Computed values

| crystal | method | remark | result |
|---|---|---|---|
| gas-phase reaction BiMe3 → BiMe2 + Me | CCSD(T)//PBE0-D3(BJ) | not checked against measurements | BDE_298 214.6 kJ/mol |
| gas-phase ligand exchange Rh(CH2CHCHCH2)Cp + Al(CH3)3 → Rh(CH2CHCHCH2)(CH3) + Al(CH3)2Cp | r²SCAN-D4//ωB97X-D3(BJ) | not checked against measurements | enthalpy of the singlet transition state for step 1 of 2 relative to the separated reactants at 298 K 52.0 kJ/mol |